An O atom (neighbours Ga at 1.84 Å (which has 4 O), Ga at 1.86 Å (3 O), In at 2.30 Å (6 O); 2.48 Å from the defect) at an O vacancy (charge +1; the missing O was bonded to 2 Ga and 3 Zn; nearest metals Ga at 1.6 Å, Zn at 2.3 Å, Zn at 2.4 Å, Ga at 2.4 Å and Zn at 2.4 Å) in low-density a-InGaZnO$_4$ model with ρ = 5.53 g·cm⁻³ was studied in r2SCAN (remark: not checked against measurements; a learned potential made the glass; this form is never the stable one in HSE06), where its isotropic hyperfine interaction constant of the ¹⁷O nucleus equals -59.8 MHz, its smallest-magnitude principal value of the ¹⁷O hyperfine tensor equals -47.3 MHz, its intermediate-magnitude principal component of the oxygen-17 hyperfine interaction equals -47.6 MHz and its principal value of A(¹⁷O) with the largest magnitude equals -84.5 MHz.
The reaction O-H* + RuCp2 → O-Ru(C5H5)* + CpH (RuCp2 = bis(cyclopentadienyl)ruthenium) at a full inhibitor layer of acetic acid (bound by AcOH + OH* → C2H3O2* + H2O; 0.7 per nm²) on methylated amorphous SiO$_2$ with 2.8 Si-CH$_3$/nm² and 1.4 OH/nm² (model of SiOCH) (1.45 nm² periodic slab, gas held at 10 Pa) was studied in transition-state theory on rev-vdW-DF2//r²SCAN+rVV10 (remark: not checked against measurements; one patch of a glass that a learned potential made; the slab may have a lower form; with estimated vibrations), where its Arrhenius activation energy at 250 °C, relative to the adsorbed state equals 2.33 eV, its lg(k/s⁻¹) for the reaction starting from the adsorbed state, 250 °C equals -10.4, its log10 of the backward rate constant (s⁻¹) at 250 °C equals 6.9, its activation energy from the local Arrhenius slope for gaseous product desorption at 250 °C equals 1.33 eV, its log10(k$_{des}$/s⁻¹) of the gaseous product at 250 °C equals 5.8 and its log10 of the reaction probability at 250 °C equals -24.0.